DFT results

Experimentally, Bi2Te3 (R-3m) has a smallest direct gap of 0.18 eV. With rev-vdW-DF2, we obtain for bismuth(III) telluride (space group R-3m, #166) a theoretical minimum direct band gap of 0.218 eV.
Calculations on a (010)-oriented surface of MnMo (space group Cmmm, #65) (10.6 Å film) with DFT-PBEsol (remark: doubtful) yield an electron work function of 4.66 eV.